DFT results

Ag4Sn in I4/m, No. 87
functional: G0W0@r2SCAN
G0W0 quasiparticle lifetime of electrons 2 eV above the Fermi level: 13.5 fs
G0W0 electron inelastic scattering length at 2 eV: 13.6 nm
G0W0 electron inelastic scattering length at 5 eV: 3.6 nm
G0W0 hole lifetime at 2 eV: 12.4 fs
hot-hole inelastic mean free path λ_h at 2 eV from one-shot GW: 12.1 nm

Sn5Bi6 in R-3m, No. 166, start: r²SCAN
functional: G0W0@r2SCAN
G0W0 quasiparticle lifetime of electrons 2 eV above the Fermi level: 8.6 fs
G0W0 electron inelastic scattering length at 2 eV: 12.0 nm
G0W0 hole lifetime at 2 eV: 6.8 fs
hot-hole inelastic mean free path λ_h at 2 eV from one-shot GW: 6.6 nm
G0W0 electron inelastic scattering length at 5 eV: 2.9 nm

Ag3GaAl4 in R-3m, start: r²SCAN
functional: G0W0@r2SCAN
G0W0 quasiparticle lifetime of electrons 2 eV above the Fermi level: 14.6 fs
G0W0 electron inelastic scattering length at 2 eV: 16.1 nm
G0W0 hole lifetime at 2 eV: 10.4 fs
hot-hole inelastic mean free path λ_h at 2 eV from one-shot GW: 9.3 nm
G0W0 electron inelastic scattering length at 5 eV: 3.4 nm

AgZn3 in R-3m, No. 166
functional: G0W0@r2SCAN
G0W0 quasiparticle lifetime of electrons 2 eV above the Fermi level: 11.7 fs
G0W0 electron inelastic scattering length at 2 eV: 15.8 nm
G0W0 electron inelastic scattering length at 5 eV: 4.6 nm
G0W0 hole lifetime at 2 eV: 13.5 fs
hot-hole inelastic mean free path λ_h at 2 eV from one-shot GW: 15.9 nm

D0a TiCu3, start: r²SCAN
functional: G0W0@r2SCAN
G0W0 quasiparticle lifetime of electrons 2 eV above the Fermi level: 2.8 fs
G0W0 electron inelastic scattering length at 2 eV: 0.8 nm
G0W0 hole lifetime at 2 eV: 9.5 fs
hot-hole inelastic mean free path λ_h at 2 eV from one-shot GW: 2.0 nm
G0W0 electron inelastic scattering length at 5 eV: 0.7 nm

SrAg4Au in P-6m2, No. 187
functional: G0W0@r2SCAN
G0W0 quasiparticle lifetime of electrons 2 eV above the Fermi level: 5.9 fs
G0W0 electron inelastic scattering length at 2 eV: 4.2 nm
G0W0 electron inelastic scattering length at 5 eV: 1.1 nm
G0W0 hole lifetime at 2 eV: 8.4 fs
hot-hole inelastic mean free path λ_h at 2 eV from one-shot GW: 6.7 nm

Rh2Zn in Immm
functional: G0W0@r2SCAN
G0W0 quasiparticle lifetime of electrons 2 eV above the Fermi level: 4.7 fs
G0W0 electron inelastic scattering length at 2 eV: 5.4 nm
G0W0 electron inelastic scattering length at 5 eV: 2.0 nm
G0W0 hole lifetime at 2 eV: 2.4 fs
hot-hole inelastic mean free path λ_h at 2 eV from one-shot GW: 0.7 nm

Ta4CN3 in Pm-3m, No. 221
functional: G0W0@r2SCAN
G0W0 quasiparticle lifetime of electrons 2 eV above the Fermi level: 6.6 fs
G0W0 electron inelastic scattering length at 2 eV: 3.8 nm
G0W0 electron inelastic scattering length at 5 eV: 1.5 nm
G0W0 hole lifetime at 2 eV: 8.1 fs
hot-hole inelastic mean free path λ_h at 2 eV from one-shot GW: 7.3 nm